Calculated properties

rev-vdW-DF2//r²SCAN+rVV10 predicts that tetrakis(dimethylamido)hafnium adsorbed on a full inhibitor layer of butylphosphonic acid (bound by BuPO3H2 + OH* → PC4H10O3* + H2O; 3.3 per nm²) on amorphous HfO2 with 6.7×10¹⁴ OH/cm² (A = 1.19 nm² per cell) (remark: not checked against measurements; one patch of a glass that a learned potential made) has an E_ads of the molecule (negative = bound) of -0.69 eV.

LDA predicts that a (001)-oriented rock-salt MgO/BeO superlattice (7 and 1 cation planes in turn, stress-free, space group Pmc21, pseudocubic axes a ≤ b) (remark: the same calculation in r2SCAN+rVV10 missed its lab check; functionals give different space groups) has a soft-mode frequency (E ∥ a) of 406 cm⁻¹, an ω_soft (E ∥ b) of 402 cm⁻¹, a soft phonon frequency for polarization along c of 287 cm⁻¹, a relative contribution of the soft mode to the lattice dielectric constant along a of 0.66, a b-axis soft-mode contribution normalized to the b-axis ionic dielectric constant of 0.66 and a c-axis soft-mode contribution normalized to the c-axis ionic dielectric constant of 0.51.

RPBE//rev-vdW-DF2 gives an adlayer of cod on Si-terminated IrSi(011) (axes b < a < c) (1.57 nm² cell, cod: 1,5-cyclooctadiene) (remark: not checked against measurements; at best metastable in rev-vdW-DF2; a forced packing, past saturation) an average binding energy per adsorbate at 5.1 per nm², with negative meaning bound of 4.17 eV.

PBE0-D3(BJ)//ωB97X-D3(BJ) predicts that gaseous AlMe (name: methylaluminium) has a vertical ionization potential of 7.68 eV and an ionization energy (adiabatic) of 7.65 eV.

TASK on r²SCAN geometries gives P63mc 4H-SiC with 2.08% In occupancy of the C sublattice (1.0×10²¹ cm⁻³) (neutral dopants periodically arranged on hexagonal sites (4 Si neighbors, symmetry 3m), undoped lattice constants from r2SCAN, SOC omitted) (remark: not checked against measurements; another form is close in energy, and other methods may prefer it) a band velocity relative to the undoped band's (corrected for the array's band folding, valence band, at the level that one hole per dopant would reach) of 0.82, a retained spectral weight of the unfolded valence band at the energy corresponding to one hole per dopant of 78 %, a share of the band on In (valence band, at the level that one hole per dopant would reach) of 0.7 % and a share of the band on the replaced atom before doping (valence band, at the level that one hole per dopant would reach) of 1.6 %.

HSE06 ΔSCF on r²SCAN geometries predicts that a Zn atom (neighbours O at 1.89, 1.96, 1.97 and 2.04 Å; nearest metal In at 3.05 Å) in amorphous In-Ga-Zn oxide (In:Ga:Zn = 2:1:1) (defect-free, quenched sample 7) (remark: not checked against measurements; a learned potential made the glass) has a ΔE_B(Zn 2p) with respect to the pristine-film Zn average of -0.40 eV.

r2SCAN gives the Al adatom on Al-terminated L12 Al3Sc(110) (ideal surface with the energetically preferred termination) (remark: not checked against measurements) a ν_0 across [001] from the Vineyard formula of 19 THz and an imaginary frequency at the top of the migration barrier across [001], given as a positive number of 1.8 THz.

r2SCAN predicts that V_O + 2H near the interface of a-Al2O3 on bixbyite In2O3(001) (located in bixbyite-type In2O3 at a distance of 4.7 Å from interface 1) (remark: one site in one model; not checked against measurements) has a binding energy (positive if bound) relative to 2 separate atoms of interstitial H 7.3 Å into the bixbyite In2O3 (Fermi level at the CBM of bixbyite In2O3) of -0.08 eV.